First-principles data

| Compound | Space group | Case | Theory | Largest host-atom relaxation distance [Å] |
|---|---|---|---|---|
| trigonal Sc6Sn2O (scandium tin oxide) | P-3m1, No. 164 | neutral tin on the scandium site (Sn_Sc), 27-atom cell | r2SCAN meta-GGA | 0.257 |
| trigonal Mn1 O6 Sr1 Te1 | P312, No. 149 | neutral native manganese interstitial (Mn_i), 27-atom cell | r2SCAN meta-GGA | 0.248 |
| rhombohedral P1 Se1 Y1 Zr1 | R3m, No. 160 | neutral native selenium interstitial (Se_i), 28-atom cell | r2SCAN meta-GGA | 0.522 |
| Fe3Al | Fm-3m | neutral H interstitial, 32-atom cell | r2SCAN meta-GGA | 0.118 |
| hexagonal MgTi5 intermetallic | P-6m2, No. 187 | neutral titanium on the magnesium site (Ti_Mg), 24-atom cell | r2SCAN meta-GGA | 0.098 |
| tetragonal Au7AgGa2Sb2 (gold silver gallium antimonide) | I4/mmm, No. 139 | neutral interstitial carbon (C_i), 24-atom cell | r2SCAN meta-GGA | 1.052 |
| tetragonal Y2CuAl7 intermetallic | P4mm, No. 99 | neutral aluminum vacancy (V_Al) (site 1 of 5), 30-atom cell | r2SCAN meta-GGA | 0.180 |
| orthorhombic UIrSi (uranium iridium silicide) | Pnma, No. 62 | neutral interstitial helium (He_i), 24-atom cell | GGA-PBEsol | 0.360 |
| trigonal CsRbHgF6 (cesium rubidium mercury fluoride) | P3m1, No. 156 | neutral native rubidium interstitial (Rb_i), 27-atom cell | r2SCAN meta-GGA | 0.609 |
| AuInCr4S8 | F-43m | neutral Cr interstitial, 28-atom cell | r2SCAN meta-GGA | 0.714 |
| Y2SiS | I41/amd | neutral S interstitial, 32-atom cell | r2SCAN meta-GGA | 0.323 |
| monoclinic ordered In0.2Ga0.8N | Cm, No. 8 | neutral interstitial hydrogen (H_i), 30-atom cell | r2SCAN meta-GGA | 0.234 |
| tetragonal Cd1 Na2 Se4 Si1 | I-42m, No. 121 | neutral interstitial copper (Cu_i), 32-atom cell | r2SCAN meta-GGA | 1.159 |
| Mg2HgZnTe4 | Pm | neutral Mg interstitial, 32-atom cell | r2SCAN meta-GGA | 2.619 |
| hexagonal YNi3AlB (yttrium nickel aluminum boride) | P6/mmm, No. 191 | neutral nickel vacancy (V_Ni), 36-atom cell | r2SCAN meta-GGA | 0.179 |
| monoclinic ordered Mg0.125Zn0.875S0.125Se0.875 | Cm, No. 8 | neutral native magnesium interstitial (Mg_i), 32-atom cell | GGA-PBEsol | 2.521 |
| In4Ga3BP8 | P2 | neutral O interstitial, 32-atom cell | r2SCAN meta-GGA | 0.621 |
| tetragonal RbCl2 (rubidium chloride) | I4/mmm, No. 139 | neutral interstitial argon (Ar_i), 30-atom cell | GGA-PBEsol | 0.192 |
| orthorhombic Zr3AlS (zirconium aluminum sulfide) | Cmcm, No. 63 | neutral aluminum on the zirconium site (Al_Zr) (15-fold site), 30-atom cell | r2SCAN meta-GGA | 0.185 |
| tetragonal BaSr2Ca3 intermetallic | P4/mmm, No. 123 | neutral interstitial nitrogen (N_i), 24-atom cell | r2SCAN meta-GGA | 0.766 |
| rhombohedral SrNiSi2 (strontium nickel silicide) | R3m, No. 160 | neutral interstitial hydrogen (H_i), 32-atom cell | r2SCAN meta-GGA | 0.190 |
| triclinic F2 Mg1 Mn1 O8 P2 V1 | P-1, No. 2 | neutral oxygen vacancy (Vac_O) (site 4 of 4), 30-atom cell | r2SCAN meta-GGA | 0.199 |
| tetragonal copper(I) tetraiodomercurate(II) | P-42m, No. 111 | neutral interstitial hydrogen (H_i), 28-atom cell | r2SCAN meta-GGA | 0.980 |
| monoclinic Tc2P3 (technetium phosphide) | C2/m, No. 12 | neutral interstitial carbon (C_i), 30-atom cell | r2SCAN meta-GGA | 0.501 |